First-principles data

Substitutional Re on the Si site (ReSi) in α-quartz SiO2 (space group P3_221) (net spin 4 μB at charge -1 and 3 μB at charge -2, in a metastable form at charge -2) was studied in r2SCAN (remark: the spin is unsure), where its configuration-coordinate difference ΔQ between the q = -1 and q = -2 equilibrium geometries equals 10.90 amu^½ Å and its largest atomic displacement between the -1 and -2 charge states equals 0.93 Å.
Within HSE06, vacant O site near the boundary between non-crystalline SiO2 and non-crystalline InGaZnO4 (model 2) (3.4 Å into the amorphous InGaZnO4 from interface 2, at a site bonded to 1 Ga + 1 In + 1 Zn) (remark: one site in one model; the glass itself may hold the carrier; includes a wider rearrangement of the stack; a lower structure may be missing; this method missed its lab check; includes rebonding) is found to have a configuration-coordinate difference ΔQ between the +2 and 0 charge states of 19.4 amu^½ Å.
Within HSE06, substitutional Ru on the Zr site (RuZr) in monoclinic ZrO2 (space group P2_1/c) (net spin 2 μB at charge 0 and 1 μB at charge -1) is found to have a configuration-coordinate difference ΔQ between the q = 0 and q = -1 equilibrium geometries of 1.41 amu^½ Å and a largest atomic displacement between the 0 and -1 charge states of 0.13 Å.
Within HISS, the Mg–vacancy complex (MgSi–VN) in beta-Si3N4 (space group P6_3/m) (on the N site with 3 Si neighbours at a mean 1.73 Å, net spin 0 μB at charge -1 and 1 μB at charge -2) is found to have a configuration-coordinate difference ΔQ between the q = -1 and q = -2 equilibrium geometries of 2.25 amu^½ Å and a largest atomic displacement between the -1 and -2 charge states of 0.24 Å.
Within HSE06, the B–vacancy complex (BSi–VSi) in 4H-SiC (on the hexagonal site of Si and the hexagonal site of Si, net spin 1 μB at charge 0 and 0 μB at charge -1) (remark: the same atoms are lower as another defect; may be a broken-symmetry spin state; the spin is unsure) is found to have a configuration-coordinate difference ΔQ between the q = 0 and q = -1 equilibrium geometries of 1.37 amu^½ Å and a largest atomic displacement between the 0 and -1 charge states of 0.22 Å.
Within r2SCAN, the Ge–vacancy complex (GeSi–VSi) in Si (net spin 0 μB at charge 0 and 1 μB at charge -1, in a metastable form at charge -1) (remark: the spin is unsure) is found to have a configuration-coordinate difference ΔQ between the q = 0 and q = -1 equilibrium geometries of 2.65 amu^½ Å and a largest atomic displacement between the 0 and -1 charge states of 0.19 Å.
Within HSE06, a Hf-site vacancy (VHf) in zircon-type HfSiO4 (net spin 2 μB at charge +2 and 1 μB at charge +1, in a metastable form at charge +1) is found to have a configuration-coordinate difference ΔQ between the q = +2 and q = +1 equilibrium geometries of 2.62 amu^½ Å and a largest atomic displacement between the +2 and +1 charge states of 0.15 Å.
Substitutional Se on the O site (SeO) in Ga1 In1 O4 Zn1 (space group P2/m) (with its cations ordered, on the O site with 2 Ga + 2 Zn neighbours at a mean 2.03 Å, net spin 1 μB at charge +3 and 0 μB at charge +2, in a metastable form at charge +3) was studied in HISS (remark: one charge is never the lowest (negative U)), where its configuration-coordinate difference ΔQ between the q = +3 and q = +2 equilibrium geometries equals 5.26 amu^½ Å and its largest atomic displacement between the +3 and +2 charge states equals 0.30 Å.
The Si–vacancy complex (SiGa–VN) in Ga1 N1 (net spin 1 μB at charge +3 and 0 μB at charge +2, in a metastable form at charge +2) was studied in HSE06 (remark: one charge is never the lowest (negative U); the pair isn't bound at some charges), where its configuration-coordinate difference ΔQ between the q = +3 and q = +2 equilibrium geometries equals 3.63 amu^½ Å and its largest atomic displacement between the +3 and +2 charge states equals 0.24 Å.
Within DD-r2SCAN, the F–vacancy complex (FO–VO) in baddeleyite-type HfO2 (on the O site with 3 Hf neighbours at a mean 2.08 Å and the O site with 3 Hf neighbours at a mean 2.08 Å, net spin 0 μB at charge +3 and 1 μB at charge +2) (remark: the pair isn't bound at some charges) is found to have a configuration-coordinate difference ΔQ between the q = +3 and q = +2 equilibrium geometries of 3.68 amu^½ Å and a largest atomic displacement between the +3 and +2 charge states of 0.23 Å.
Within HISS, substitutional Rh on the Zn site (RhZn) in O1 Zn1 (net spin 2 μB at charge +1 and 3 μB at charge 0) is found to have a configuration-coordinate difference ΔQ between the q = +1 and q = 0 equilibrium geometries of 6.78 amu^½ Å and a largest atomic displacement between the +1 and 0 charge states of 0.85 Å.
A N-site vacancy (VN) in Al1 N1 (net spin 1 μB at charge +2 and 0 μB at charge +1) was studied in DD-r2SCAN, where its configuration-coordinate difference ΔQ between the q = +2 and q = +1 equilibrium geometries equals 2.83 amu^½ Å and its largest atomic displacement between the +2 and +1 charge states equals 0.44 Å.
an O vacancy near the interface of Si2N2O on Si(001) (2.3 Å into the amorphous Si2N2O from interface 2, at a site bonded to 2 Si) was studied in HSE06 (remark: one site in one model; one charge is only metastable; includes a wider rearrangement of the stack; this method missed its lab check; includes rebonding), where its configuration-coordinate difference ΔQ between the +2 and 0 charge states equals 16.8 amu^½ Å.
Within DD-r2SCAN, a N interstitial (N(i)) in β-Ga2O3 (net spin 1 μB at charge 0 and 0 μB at charge -1, in a metastable form at charge -1) is found to have a configuration-coordinate difference ΔQ between the q = 0 and q = -1 equilibrium geometries of 3.23 amu^½ Å and a largest atomic displacement between the 0 and -1 charge states of 0.41 Å.